A Zn atom occupying an In lattice site adjacent to a Mg atom occupying an In lattice site in c-indium(III) oxide (q = 0, 6-fold coordinated In site, host In–O bond lengths 2.13–2.23 Å) was studied in DFT-r2SCAN (remark: such values missed their lab check, which had only other elements), where its In 3d binding energy shift relative to defect-free bulk in the initial-state approximation (single atom 2.7 Å from the defect centre) equals -0.24 eV, its In 3d binding energy shift relative to defect-free bulk in the initial-state approximation (single atom 3.0 Å from the defect centre) equals -0.15 eV, its In 3d binding energy shift relative to defect-free bulk in the initial-state approximation (single atom 4.3 Å from the defect centre) equals -0.22 eV and its In 3d binding energy shift relative to defect-free bulk in the initial-state approximation (single atom 4.4 Å from the defect centre) equals -0.08 eV.